Compound  Symmetry  Case  Method  Remark  Result  experimental value
layered hexagonal AlN alloyed with Ca and Ti (8.33% and 8.33% of the cation sublattice, respectively), flat layers imposed  -  Al40Ca4Ti4N48 SQS supercell, one configuration, coherent with wurtzite (0001) at +3% biaxial strain  r2SCAN+rVV10  not checked against measurements  lattice parameter a 3.275 angstrom; c-axis length 4.332 angstrom  -
zincblende Al0.75Sc0.25N with 2.08% of the anion sites occupied by As  -  σ = 0, single SQS configuration, Al36Sc12N47As  r²SCAN  not checked against measurements  lattice parameter a 4.521 angstrom  -
rock salt Al0.67Sc0.33N with Mg on 4.17% of the cation sites and Hf on 4.17% of the cation sites  -  stress-free, one quasi-random Al28Sc16Hf2Mg2N48 cell  r2SCAN+rVV10  not checked against measurements  lattice parameter a 4.249 angstrom  -
layered hexagonal GaN alloyed with Ca and Zr (16.7% and 16.7% of the cation sublattice, respectively), flat layers imposed  -  Ga32Ca8Zr8N48 SQS supercell, one configuration, coherent with wurtzite (0001) at 0% biaxial strain  GGA-PBEsol  not checked against measurements  lattice parameter a 3.356 angstrom; c-axis length 5.009 angstrom  -
layered hexagonal GaN alloyed with Be and Sn (25% and 25% of the cation sublattice, respectively), flat layers imposed  -  σ = 0, single SQS configuration, Ga24Be12Sn12N48  r²SCAN  not checked against measurements  lattice parameter a 3.269 angstrom; c-axis length 4.947 angstrom  -
KTaO3 perovskite  -  (110) film, -2% biaxial epitaxial strain, Amm2, a_pc ≤ b_pc  GGA-PBEsol  not checked against measurements  lattice parameter a 3.975 angstrom; unit-cell edge length b 3.975 angstrom; cell length c 3.907 angstrom; V/f.u. 61.70 Å3; mean angle subtended at a shared anion by adjacent octahedral cations 179.0 °; maximum deviation of the cell angles from 90° 1.9 °  -
perovskite BaZrO3 with 1 Ba for Zr and 1 O vacancy in 8 formula units  -  lowest arrangement found, stress-free, space group P1, pseudocubic axes a ≤ b ≤ c  GGA-PBEsol  not checked against measurements  lattice parameter a 4.188 angstrom; unit-cell edge length b 4.220 angstrom; cell length c 4.223 angstrom; V/f.u. 74.64 Å3; mean angle subtended at a shared anion by adjacent octahedral cations 165.4 °; maximum deviation of the cell angles from 90° 0.3 °  -
perovskite BaTiO3/BaSnO3 (001) superlattice  -  1 and 1 cation planes in turn, stress-free, space group Amm2, pseudocubic axes a ≤ b  DFT-LDA  not checked against measurements  lattice parameter a 4.042 angstrom; unit-cell edge length b 4.042 angstrom; cell length c 3.989 angstrom; V/f.u. 65.18 Å3; mean angle subtended at a shared anion by adjacent octahedral cations 175.7 °; maximum deviation of the cell angles from 90° 0.2 °  -
layered hexagonal (held flat) ZnO with Ca on 25% of the cation sites  -  clamped to the wurtzite phase's (0001) plane at 0% biaxial strain, one quasi-random Zn36Ca12O48 cell  r²SCAN  not checked against measurements  lattice parameter a 3.378 angstrom; c-axis length 4.883 angstrom  -
rutile TiO2 with 2 Sc_Ti and 1 V_O per 8-f.u. cell  -  lowest-energy arrangement considered, (101) film with in-plane lattice parameters fixed to those of IrO2, SG P1, axes as in ideal rutile  r2SCAN+rVV10  not checked against measurements; the film keeps a shear from its dopants' order  lattice parameter a 4.637 angstrom; unit-cell edge length b 4.477 angstrom; cell length c 3.077 angstrom  -
hexagonal rhenium  P63/mmc  -  RPBE  in r2SCAN the structure is unstable, or nearly so, even before it's strained  lattice parameter a 2.783 angstrom; unit cell dimension c 4.499 angstrom  -
layered hexagonal ZnO doped with 8.33 cat% Cd, held flat  -  Zn44Cd4O48 SQS supercell, one configuration, coherent with wurtzite (0001) at +2% biaxial strain  r²SCAN  not checked against measurements  lattice parameter a 3.332 angstrom; c-axis length 4.756 angstrom  -
8-formula-unit perovskite BaZrO3 cell containing 1 In and 1 Ta in place of Zr atoms  -  most favorable arrangement found, cell and ions relaxed, space group P-1, referred to pseudo-cubic axes a ≤ b ≤ c  DFT-LDA  not checked against measurements; its symmetry isn't settled  lattice parameter a 4.124 angstrom; unit-cell edge length b 4.138 angstrom; cell length c 4.146 angstrom; V/f.u. 70.74 Å3; mean angle subtended at a shared anion by adjacent octahedral cations 172.5 °  -
rocksalt-structured Al0.75Sc0.25N with 4.17% of its cation sites taken by Mg and 4.17% by Zr  -  σ = 0, single SQS configuration, Al32Sc12Zr2Mg2N48  r2SCAN+rVV10  not checked against measurements  lattice parameter a 4.211 angstrom  -
Pca2₁ HfO2 with 6.25% La on cation sites and compensating vacancies on 1.56% of O sites, dopants filling adjacent cation planes perpendicular to the b axis in turn  -  Hf30La2O63 supercell, zero stress  HSE  not checked against measurements  lattice parameter a 5.281 angstrom; cell parameter b 5.064 angstrom; c-axis length 5.104 angstrom  -
layered hexagonal AlN alloyed with Zn and Zr (8.33% and 8.33% of the cation sublattice, respectively), flat layers imposed  -  Al40Zn4Zr4N48 SQS supercell, one configuration, coherent with wurtzite (0001) at +2% biaxial strain  GGA-PBEsol  not checked against measurements  lattice parameter a 3.235 angstrom; c-axis length 4.427 angstrom  -
wurtzite ZnO with Co on 8.33% of the cation sites  -  stress-free, one quasi-random Zn44Co4O48 cell  r2SCAN+rVV10  not checked against measurements  lattice parameter a 3.226 angstrom; c-axis length 5.197 angstrom  -
layered hexagonal AlN alloyed with Mg and Si (16.7% and 16.7% of the cation sublattice, respectively), flat layers imposed  -  Al32Mg8Si8N48 SQS supercell, one configuration, coherent with wurtzite (0001) at +3% biaxial strain  DFT-LDA  not checked against measurements  lattice parameter a 3.193 angstrom; c-axis length 4.223 angstrom  -
anatase polymorph of TiO2 with 1 Sc and 1 P incorporated substitutionally at Ti sites for every 16 formula units  -  most stable of the configurations tested, unstressed, P1 space group, axes in the ideal anatase setting with a ≤ b  r2SCAN+rVV10  not checked against measurements  lattice parameter a 3.708 angstrom; unit-cell edge length b 3.832 angstrom; cell length c 9.686 angstrom; V/f.u. 34.41 Å3; maximum deviation of the cell angles from 90° 0.1 °  -
layered hexagonal (held flat) ZnO with Sc on 12.5% of the cation sites and compensating vacancies on 6.25% of the cation sites  -  stress-free, one quasi-random Zn39Sc6O48 cell  DFT-LDA  -  lattice parameter a 3.387 angstrom; c-axis length 4.447 angstrom  -
layered hexagonal AlN alloyed with Zn and Ti (16.7% and 16.7% of the cation sublattice, respectively), flat layers imposed  -  Al32Zn8Ti8N48 SQS supercell, one configuration, coherent with wurtzite (0001) at +1% biaxial strain  DFT-LDA  not checked against measurements  lattice parameter a 3.174 angstrom; c-axis length 4.403 angstrom  -
layered hexagonal AlN alloyed with Ca and Ge (4.17% and 4.17% of the cation sublattice, respectively), flat layers imposed  -  σ = 0, single SQS configuration, Al44Ca2Ge2N48  DFT-LDA  not checked against measurements  lattice parameter a 3.304 angstrom; c-axis length 4.150 angstrom  -
layered hexagonal (held flat) Al0.75Sc0.25N with Mg on 2.08% of the cation sites and Si on 2.08% of the cation sites  -  stress-free, one quasi-random Al34Sc12SiMgN48 cell  DFT-LDA  not checked against measurements  lattice parameter a 3.378 angstrom; c-axis length 4.195 angstrom  -
cubic scandium trialuminide  Pm-3m  L12 structure, under a constant hydrostatic tension of 2 GPa  r²SCAN  -  lattice parameter a 4.113 angstrom  Al3Sc (L12, Pm-3m) at ambient pressure: a = 4.106 Å
NaTaO3 perovskite  -  (110) film at +2% biaxial strain, space group Pna21, pseudocubic axes a ≤ b  r2SCAN+rVV10  not checked against measurements  lattice parameter a 3.878 angstrom; unit-cell edge length b 3.878 angstrom; cell length c 3.945 angstrom; V/f.u. 59.27 Å3; mean angle subtended at a shared anion by adjacent octahedral cations 157.4 °; maximum deviation of the cell angles from 90° 2.0 °  -
Pca2₁ ZrO2 with 3.12% Al on cation sites and 1.56% H on anion sites  -  σ = 0, single SQS configuration, Zr31AlO63H  r²SCAN  not checked against measurements  lattice parameter a 5.284 angstrom; cell parameter b 5.058 angstrom; c-axis length 5.079 angstrom  -
rocksalt-structured AlN with 12.5% of its cation sites taken by Li and 25% by Hf  -  σ = 0, single SQS configuration, Al30Hf12Li6N48  r²SCAN  not checked against measurements  lattice parameter a 4.241 angstrom  -
cubic rocksalt (B1) ZnO doped with hafnium on 2.08% of the cation sites, charge-balanced by vacancies on 2.08% of the cation sites  -  σ = 0, single SQS configuration, Zn46HfO48  GGA-PBEsol  not checked against measurements  lattice parameter a 4.272 angstrom  -
8-formula-unit perovskite BaTiO3 cell containing 1 Al and 1 Nb in place of Ti atoms  -  most favorable arrangement found, cell and ions relaxed, space group Cm (No. 8), referred to pseudo-cubic axes a ≤ b ≤ c  r2SCAN+rVV10  not checked against measurements  lattice parameter a 3.994 angstrom; unit-cell edge length b 3.994 angstrom; cell length c 4.004 angstrom; V/f.u. 63.85 Å3; mean angle subtended at a shared anion by adjacent octahedral cations 175.0 °; maximum deviation of the cell angles from 90° 0.1 °  -
defective SrZrO3 in the perovskite structure with 1 O vacancy and 1 Zr-site Ca per 8 f.u.  -  minimum-energy configuration among those sampled, fully optimized, P1 symmetry, a ≤ b ≤ c in pseudocubic notation  GGA-PBEsol  not checked against measurements  lattice parameter a 4.097 angstrom; unit-cell edge length b 4.112 angstrom; cell length c 4.116 angstrom; V/f.u. 69.34 Å3; mean angle subtended at a shared anion by adjacent octahedral cations 154.0 °; maximum deviation of the cell angles from 90° 0.7 °  -
rock-salt MgO co-substituted with 1 B at Mg sites and 1 N at O sites in 16 formula units  -  most favorable arrangement found, cell and ions relaxed, space group Cm (No. 8), referred to pseudo-cubic axes a ≤ b ≤ c  DFT-LDA  not checked against measurements  lattice parameter a 4.164 angstrom; unit-cell edge length b 4.179 angstrom; cell length c 4.179 angstrom; V/f.u. 18.18 Å3; maximum deviation of the cell angles from 90° 0.6 °  -
8-formula-unit perovskite CaTiO3 cell containing 1 Mg and 2 Nb in place of Ti atoms  -  minimum-energy configuration among those sampled, fully optimized, P1 symmetry, a ≤ b ≤ c in pseudocubic notation  DFT-LDA  not checked against measurements  lattice parameter a 3.785 angstrom; unit-cell edge length b 3.801 angstrom; cell length c 3.816 angstrom; V/f.u. 54.87 Å3; mean angle subtended at a shared anion by adjacent octahedral cations 151.2 °; maximum deviation of the cell angles from 90° 1.6 °  -